one Mg atom on suspended single-layer 1H-WSe2 with a pair of neighbouring V_Se in the upper face; rev-vdW-DF2 on r²SCAN+rVV10 geometries (remark: not checked against measurements; assumes that the spin changes freely); through-layer migration barrier for an atom landing on the upper face, relative to its landing site: 3.43 eV; bottom-to-top penetration barrier (Eb) from the as-landed adsorbed state: 2.47 eV
single Sc atom on free-standing ML 1T-PtS2 with a top-bottom S vacancy pair at the shortest possible separation; rev-vdW-DF2 on r²SCAN+rVV10 geometries (remark: not checked against measurements; the empty opening is metastable; a trap on the path costs more to leave; leaving the opening costs more); out-of-plane migration barrier through the layer from the landing site: 0.45 eV
one Ca atom on free-standing monolayer 1T-SnS2 with one S vacancy in the upper face; rev-vdW-DF2 on r²SCAN+rVV10 geometries (remark: not checked against measurements; a trap on the path costs more to leave; from below, a trap on the path costs more to leave); through-layer migration barrier for an atom landing on the upper face, relative to its landing site: 0.96 eV; bottom-to-top penetration barrier (Eb) from the as-landed adsorbed state: 1.48 eV
one Nb atom on free-standing monolayer 1T-PtS2 with two S vacancies, one in each face and as close as they can be; rev-vdW-DF2 on r²SCAN+rVV10 geometries (remark: not checked against measurements; may not be converged; the empty opening is metastable; a trap on the path costs more to leave); out-of-plane migration barrier through the layer from the landing site: 0.42 eV